Calculated properties

[HISS] a Ge dangling bond (backed by three Ge) with added H near the interface of GeO2 on Ge(001), 0.8 Å into the Ge from interface 1 (remark: one site in one model; shallow levels aren't counted; a lower structure may be missing): stable charge across the gap of Ge = 0.00 e
[HISS] H_i in the interfacial region of Al2O3 on Ge(001), 5.8 Å into the amorphous Al2O3 from interface 2, the lower (001) face of Ge against Al2O3, bonded to 1 O at charge +1, bonded to 2 Al at charge -1 (remark: one site in one model; shallow levels aren't counted; includes a wider rearrangement of the stack): stable charge across the gap of Ge = 1 e